DFT results

crystal; symmetry; system; method; remark; lowest q = 0 optical phonon frequency ν_opt (minus sign if imaginary) [1/cm]
1T-TaSe₂; -; ε_biax = +2% in the (0001) plane, all other strains zero; optB88-vdW; -; 120.9
C15 ZrFe2; Fd-3m; -; SevenNet-0 (machine-learned potential); -; 136.1
hexagonal diamond Si; -; -; PW91; -; 103.9
Ir₃LaSi₂; P6/mmm, hexagonal; keeping the LaIr₃Ge₂ lattice; PET-MAD-S 1.6 (machine-learned potential); -; 10.85
Zn₄RbAs₃; P4/mmm, tetragonal; ε_biax = +1.5% in the (001) plane, all other strains zero; r²SCAN; doubtful: the k-mesh, or the interpolation on it, may be too coarse; -93.01
rock-salt HfC; -; +0.5% strain applied along the [001] axis; AM05; doubtful: the differences between the cells may be largely numerical noise or rounding; 440.9
Al₂Cu₂Co; R3m, rhombohedral; -; SevenNet-l3i5 (machine-learned potential); -; 78.15
Ru; -; -1% (0001) biaxial strain; PBEsol; -; 204.3